{"formula": "monoclinic Al₆AsSb₅", "sg": "C2, #5", "case": "(100) facet, t_film = 12.9 Å", "xc": "DFT-HSE06", "surface energy γ [J m-2]": 0.62}
{"formula": "YSnSe2O", "sg": "Cmme", "case": "Zr substituting for Y, 1 in 6", "xc": "rVV10", "a [Å]": 5.526, "cell parameter along the b axis [Å]": 5.532, "lattice parameter c [Å]": 15.05, "average bond length at the dopant site (4 nearest neighbors) [Å]": 2.111, "volume change per atom [%]": -1.415}
{"formula": "cubic Zn₄RhSc", "sg": "F-43m, #216", "case": "neutral Sc vacancy (VSc), 24-atom simulation cell, with respect to the elemental phases", "xc": "TM", "remark": "doubtful: it includes the strain energy of another functional's geometry", "formation energy E_f [eV]": 4.60}
{"formula": "Mg2RhAu", "sg": "Fm-3m", "case": "(110) surface, 4.5 Å film", "xc": "DFT-r2SCAN", "density of states within about 0.2 eV of the Fermi energy [states/eV per atom]": 0.327}